DFT results

[r2SCAN meta-GGA] Ti4Ge3Si (space group #11): phonon energy at which the cumulative resistivity at 77 K reaches 50% of its total = 19 meV
[r2SCAN meta-GGA] LuNi4Cd (space group F-43m): phonon energy at which the cumulative resistivity at 77 K reaches 50% of its total = 18 meV
[PBEsol + SOC] IrV3Hf2 (space group #166): phonon energy at which the cumulative resistivity at 77 K reaches 50% of its total = 17 meV
[r2SCAN meta-GGA] Pt3Te2 (space group #155): phonon energy at which the cumulative resistivity at 77 K reaches 50% of its total = 9.6 meV
[PBEsol + SOC] Hf3Te2 (space group #139): phonon energy at which the cumulative resistivity at 77 K reaches 50% of its total = 6.3 meV
[r2SCAN meta-GGA] BiPdMg (space group #216): phonon energy at which the cumulative resistivity at 77 K reaches 50% of its total = 10 meV
[r2SCAN meta-GGA] TaSi2 (space group #139): phonon energy at which the cumulative resistivity at 77 K reaches 50% of its total = 18 meV
[r2SCAN meta-GGA] Al5Rh2 (space group #194): phonon energy at which the cumulative resistivity at 77 K reaches 50% of its total = 18 meV
[PBEsol + SOC] InHfCu2 (space group #225): phonon energy at which the cumulative resistivity at 77 K reaches 50% of its total = 9.6 meV
[r2SCAN meta-GGA] Rh2YSi2 (space group #139): phonon energy at which the cumulative resistivity at 77 K reaches 50% of its total = 17 meV
[r2SCAN meta-GGA] RuY3 (space group #62): phonon energy at which the cumulative resistivity at 77 K reaches 50% of its total = 9.7 meV
[r2SCAN meta-GGA] RuSi (space group #71): phonon energy at which the cumulative resistivity at 77 K reaches 50% of its total = 20 meV